We ran a mean-field microkinetic model on RPBE//rev-vdW-DF2 (worse than guessing on published processes) on thermally driven ALD of Ni2Al3 on (10-11)-oriented, Al-terminated Ni2Al3 with the pulse sequence Ni(MeNC(Me)NMe)2 → AlH(CH3)2 (doses: 10 Pa for 2 s then 100 Pa for 10 s, with 5 s purges, Me-amd: N,N'-dimethylacetamidinate) (remark: this model missed its lab check; growth from the precursor alone may be false; the precursor already loosens a ligand as it lands; the model has no sink for the precursor's carbon, so any that stays limits growth; saturation is unsure, as dense layers rebuild the surface; the cycles deposit an excess of the co-reactant's metal, with solid AlN favoured; the co-reactant alone keeps depositing its own metal) and found that its net number of Al atoms deposited per unit area per cycle at 300 °C is 2900 atoms/nm² and its net number of Ni atoms deposited per unit area per cycle at 300 °C is 0.00 atoms/nm².
When RuAl thermal ALD on Al/Ru-terminated RuAl(110) using RuCl4 followed by Al(CH3CH(CH2)CH3)3 (doses: 10 Pa for 2 s then 100 Pa for 10 s, with 5 s purges) is calculated with a mean-field microkinetic model on r²SCAN+rVV10//rev-vdW-DF2 (worse than guessing on published processes) (remark: this model missed its lab check; growth from the precursor alone may be false; the precursor may be bound too weakly, as this method favours another spin; the slab's lower magnetic state isn't used; self-limited growth, off the film's composition, with solid C favoured; the amount may depend on the film's assumed reach; the outcome rests on a by-product's vapour pressure, which is very unsure), the net number of Al atoms deposited per unit area per cycle at 400 °C is 30 atoms/nm² and the net number of Ru atoms deposited per unit area per cycle at 400 °C is 16 atoms/nm².
When thermal ALD of CuAl2 on Al/Cu-terminated θ-CuAl2(101) from Cu(hfac)(vtms), then AlH3(N(CH3)3) (doses: 10 Pa for 2 s then 100 Pa for 10 s, with 5 s purges, hfac: hexafluoroacetylacetonate, vtms: vinyltrimethylsilane, SiC5H12) is calculated with a mean-field microkinetic model on r²SCAN+rVV10//rev-vdW-DF2 (worse than guessing on published processes) (remark: this model missed its lab check; the precursor already loosens a ligand as it lands; the model has no sink for the precursor's carbon, so any that stays limits growth; some by-products' volatility is assumed; saturation is unsure, as dense layers rebuild the surface; the cycles deposit an excess of the co-reactant's metal, with solid Al2O3 favoured; the co-reactant alone keeps depositing its own metal; not yet steady), the net number of Al atoms deposited per unit area per cycle at 400 °C is 1e+07 atoms/nm² and the net number of Cu atoms deposited per unit area per cycle at 400 °C is 0.021 atoms/nm².
We ran a mean-field microkinetic model on rev-vdW-DF2 (worse than guessing on published processes) on thermal ALD of CuAl on Al/Cu-terminated η2-CuAl(001) (axes b < c < a) from Cu(hfac)2, then AlI3, then H2 (doses: 10 Pa for 2 s then 100 Pa for 10 s then 100 Pa for 10 s, with 5 s purges, hfac: hexafluoroacetylacetonate) (remark: this model missed its lab check; the precursor already loosens a ligand as it lands; the model has no sink for the precursor's carbon, so any that stays limits growth; saturation is unsure, as dense layers rebuild the surface; no growth of CuAl, with solid Al2O3 favoured; that may be false, as this functional puts deposition too far uphill) and found that its net number of Al atoms deposited per unit area per cycle at 100 °C is 0.00 atoms/nm², its net number of Cu atoms deposited per unit area per cycle at 100 °C is 0.00 atoms/nm², its net number of Al atoms deposited per unit area per cycle at 200 °C is -0.013 atoms/nm² and its net number of Cu atoms deposited per unit area per cycle at 200 °C is 0.00 atoms/nm².
When thermal ALD of NiAl on Al-terminated NiAl(100) from Ni(EtCp)2, then Al(CH3)2Cl, then H2 (doses: 10 Pa for 2 s then 100 Pa for 10 s then 100 Pa for 10 s, with 5 s purges) is calculated with a mean-field microkinetic model on r²SCAN+rVV10//rev-vdW-DF2 (worse than guessing on published processes) (remark: this model missed its lab check; the model has no sink for the precursor's carbon, so any that stays limits growth; the cycles deposit an excess of the co-reactant's metal, with solid C favoured; the co-reactant alone keeps depositing its own metal; not yet steady), the net number of Al atoms deposited per unit area per cycle at 400 °C is 260 atoms/nm² and the net number of Ni atoms deposited per unit area per cycle at 400 °C is 0.075 atoms/nm².